According to PBE, NaLaSn2O6 [Fm-3m] (at 12 GPa) has a calculated band-gap energy of 2.21 eV.
According to MS2, NiZr [P4/mmm] (at 7.5 gigapascals) has an electronic density of states near the Fermi level (within about 0.2 eV) of 1.034 states/eV per atom and a mean magnitude of the group velocity on the Fermi surface of 4.714 10⁵ m/s.
At the HSE06 level, a sheet of SnHfS₂Se₂ (remark: doubtful) shows a VBM depth below vacuum of 6.61 eV.
According to PBEsol, TiScLa₂O₆ [Pm] (constrained to the La₂LuScO₆ lattice) has an average nearest-neighbor distance ⟨dNN⟩ of 2.095 angstrom and an average Ti-site bond length (5 nearest neighbors) of 2.002 angstrom.